Calculated properties

Nb1 O6 Ru1 Sr2 (No. 87) ((001) biaxial strain, ε = -4.5%) was studied in DFT (PBEsol), where its total magnetic moment per atom equals 0.10 μB per atom.
Within TPSS, O4 V1 W1 (No. 65) (FM state) is found to have a total magnetic moment per atom of 0.36 μB per atom.
Co2 Mn1 Ru1 Si2 (No. 164) was studied in DFT-LDA, where its total magnetic moment per atom equals 0.81 μB per atom.
zincochromite (zinc chromite) ((001) biaxial strain, ε = +1.2%) was studied in DFT (PBEsol) (remark: not the ground state), where its total magnetic moment per atom equals 0.86 μB per atom.
Within WC, Na2 Ni1 O2 (No. 139) (remark: not the ground state) is found to have a total magnetic moment per atom of 0.40 μB per atom.
Ag2 Fe1 Na1 O3 (No. 136) was studied in r2SCAN meta-GGA, where its total magnetic moment per atom equals 0.00 μB per atom.
Co3 Fe2 Ni6 Pt1 (No. 6) ((010) biaxial strain, ε = -2%) was studied in optB88-vdW, where its total magnetic moment per atom equals 1.16 μB per atom.
Mo3VS8 (P-6m2) was studied in LDA (VWN), where its total magnetic moment per atom equals 0.00 μB per atom.